| Formula | System | Method | Remark | Quadrupole coupling C_Q of ¹⁷O [MHz] |
|---|---|---|---|---|
| a-InGaZnO4 at a low density of 5.53 g/cm³ | O atom (bonded to 3 Ga; 2.82 Å from the defect) at an O vacancy holding one H (charge -1; as H on metal; the missing O was bonded to 3 In and 1 Ga; nearest metals Ga at 1.9 Å, In at 2.6 Å, In at 2.7 Å, In at 3.1 Å and Ga at 3.2 Å) | LAK on r²SCAN geometries | such values missed their lab check; a learned potential made the glass; metals trap two of the electrons, and in HSE06 such forms are almost never as stable as charge +1; includes a lasting rearrangement of the glass | 5.43 |